Calculations on manganese diffusing by the vacancy mechanism in PtAl2 (Fm-3m, No. 225) (Al-site substitutional–vacancy pair, vacancy also on the Al site) with optB86b-vdW on r2SCAN geometries (remark: not checked against measurements) yield a solute-vacancy binding energy (positive if they attract) of -0.01 eV.
Calculations on the aqueous half-reaction [TeOF2(OH)3]⁻ + 2 H⁺ + 2 e⁻ ⇌ [TeF2(OH)3]⁻ + H2O with PBE0-D3(BJ)/SMD//B3LYP-D4 with no outer waters (remark: the same calculation in ωB97M-V/SMD missed its lab check; the method's mean absolute error on like measurements is 0.38 V) yield a standard reduction potential vs SHE of 1.07 V.
Calculations on an In atom (bonded to 6 O; 3.96 Å from the defect) at an O vacancy (charge +2; the missing O was bonded to 2 In and 2 Ga; nearest metals Ga at 2.4 Å, In at 2.5 Å, Ga at 2.6 Å, In at 2.9 Å and In at 3.6 Å) in amorphous indium gallium zinc oxide with an atomic ratio of In:Ga:Zn = 2:3:1 with HSE06 on r2SCAN geometries (remark: such values missed their lab check, which had only other elements; a learned potential made the glass) yield a quadrupole coupling C_Q of ¹¹⁵In of 251 MHz.
With r²SCAN, we obtain for a neutral missing nickel atom in NiSi2 (Fm-3m, No. 225) (Ni chemical potential set to that of the pure element) (remark: not checked against measurements) a formation energy of 2.5 eV.
With PBEsol ΔSCF on r2SCAN+rVV10 geometries, we obtain for an O atom (bonded to C and Ti, and to Ru of the surface; one of 3 alike) of intact adsorbed Ti(OiPr)4 on bare Ru(0001) (coverage 0.63 per nm²) (remark: its lab check passed, but had no case like this) a core-level O 1s binding energy (from the Fermi level, calibrated to one measured line) of 531.73 eV.
Calculations on a gold-for-hafnium substitution in HfZrO4 (Pc, No. 7) (spin magnetic moments of 0 and 1 μB in charge states -1 and -2, respectively) with HISS (remark: the host also self-traps holes; such values missed their lab check) yield an emission width at 0 K (hole capture at charge -2) of 0.62 eV.
Calculations on the gas-phase ligand exchange TiH3Cl + SiH4 → TiH4 + SiH3Cl with transition-state theory with Eckart tunneling on r2SCAN-D4//ωB97X-D3(BJ) (remark: not checked against measurements) yield a log10 of the rate constant in cm³ molecule⁻¹ s⁻¹ (100 °C, high-pressure limit) of -28.7, a log10 of the rate constant in cm³ molecule⁻¹ s⁻¹ (200 °C, high-pressure limit) of -24.6, a log10 of the rate constant in cm³ molecule⁻¹ s⁻¹ (300 °C, high-pressure limit) of -22.0 and a log10 of the rate constant in cm³ molecule⁻¹ s⁻¹ (400 °C, high-pressure limit) of -20.2.
Calculations on the nitrogen-nitrogen pair (N_O–N_O) in cubic Sc2O3 (charge +3, C1 symmetry, local vibrational mode: the only one, mainly a stretch of N-N) with r²SCAN yield a share of the mode's kinetic energy (on the other of the defect's two N) of 0.50, a share of the mode's kinetic energy (on one of the defect's two N) of 0.50 and an angle of the motion from a ⟨110⟩ direction (for the other of the defect's two N) of 15 degrees.